First-principles data

Pt transport along the coincidence interface of Ru(0001) with TiN(111), Ti-terminated (16:13 supercell match, relative rotation 13.9°, with the strain (0.3% and 0.3%) applied to TiN) was studied in GGA-PBEsol (remark: the same calculation in r2SCAN missed its lab check; an idealized interface), where its Em of the substitutional Pt–Ru vacancy pair along [21̄1̄0] equals 2.51 eV and its Em of the substitutional Pt–Ru vacancy pair along [011̄0] equals 2.51 eV.